{"compound": "fluorite-type SnO2", "space_group": "Fm-3m, #225", "method": "LDA", "remark": "doubtful: it includes the strain energy of another functional's geometry", "relative total energy (Pnma phase taken as zero) [meV per atom]": 85.93}
{"compound": "WP", "space_group": "I41md", "method": "PET-OMAD-S (machine-learned potential)", "relative total energy (Pnma phase taken as zero) [meV per atom]": 12.08}
{"compound": "NiSi", "space_group": "P63/mmc, #194", "method": "PET-OMat-S (machine-learned potential)", "relative total energy (Pnma phase taken as zero) [meV per atom]": 438.2}
{"compound": "Ca2SiO4", "space_group": "C2/c, #15", "method": "WC", "remark": "doubtful: it includes the strain energy of another functional's geometry", "relative total energy (Pnma phase taken as zero) [meV per atom]": 51.77}